First-principles data

Sr2CaSnTe2Se2 (P2/m) by LDA (VWN) (remark: doubtful: it includes the strain energy of another functional's geometry) => energy of mixing from Sr2CaSnTe4 and Sr2CaSnSe4 in the P2/m structure 47.41 meV/atom